At the HSE06 level, As1 B1 N4 Si1 [R3] (on the lattice of BSiPN4) shows an average nearest-neighbour interatomic distance of 1.482 Å and an average distance from the As site to its 4 nearest neighbors of 1.713 Å. According to r²SCAN, C1 Ga1 Hf1 Nb1 [P6<sub>3</sub>mc] (on the lattice of HfNbCSn) has an average nearest-neighbour interatomic distance of 2.429 Å and an average distance from the Ga site to its 12 nearest neighbors of 3.125 Å. According to r²SCAN, Mg1 Se5 Sr4 [R-3m] (on the lattice of Ca4MgSe5) has an average nearest-neighbour interatomic distance of 2.902 Å and an average distance from the Sr site to its 6 nearest neighbors of 2.971 Å. According to r2SCAN+D3(BJ), Nb3 Se1 Te8 [C2/m] (+1.12% shear strain between [100] and [010]) has an average nearest-neighbour interatomic distance of 2.765 Å, a smallest first-neighbour distance of tellurium of 2.736 Å and a longest Te bond length in the first coordination shell of 2.969 Å. At the GGA-PBEsol level, ordered HgIn<sub>0.5</sub>Al<sub>0.5</sub>I<sub>2</sub> [P1] (+2.25% biaxial strain in the (001) plane, other dimensions held) shows an average nearest-neighbour interatomic distance of 2.755 Å, a smallest first-neighbour distance of aluminum of 2.538 Å and a longest Al bond length in the first coordination shell of 2.587 Å. At the r²SCAN level, Au6 Pd1 Zn1 [I4/mmm] (on the lattice of CdPdAu6) shows an average nearest-neighbour interatomic distance of 2.854 Å and an average distance from the Zn site to its 12 nearest neighbors of 2.857 Å. At the r²SCAN level, Hf1 N1 V2 [P4/nmm] (on the lattice of TiV2N) shows an average nearest-neighbour interatomic distance of 2.198 Å and an average distance from the Hf site to its 5 nearest neighbors of 2.166 Å. According to r²SCAN, As1 Co1 S1 [Pmn2<sub>1</sub>] (+2.4% shear strain between [010] and [001]) has an average nearest-neighbour interatomic distance of 2.266 Å, a smallest first-neighbour distance of sulfur of 2.228 Å and a longest S bond length in the first coordination shell of 2.340 Å. According to r²SCAN, Bi2TlO4F [C2/m] (on the lattice of Bi2InO4F) has an average nearest-neighbour interatomic distance of 2.292 Å and an average distance from the Tl site to its 6 nearest neighbors of 2.274 Å. According to r²SCAN, Al2 As2 Bi1 In1 [Pm] (on the lattice of InAl2As2Sb) has an average nearest-neighbour interatomic distance of 2.532 Å and an average distance from the Bi site to its 4 nearest neighbors of 2.744 Å. At the HSE06 level, TlInZnSiTe4 [I222] (+1.5% uniaxial strain along [100], other dimensions held) shows an average nearest-neighbour interatomic distance of 2.784 Å, a smallest first-neighbour distance of zinc of 2.705 Å and a longest Zn bond length in the first coordination shell of 2.705 Å. At the r²SCAN level, Au2 Ge1 Hg1 Te4 [I-42m] (on the lattice of Au2HgSiTe4) shows an average nearest-neighbour interatomic distance of 2.679 Å and an average distance from the Ge site to its 4 nearest neighbors of 2.636 Å.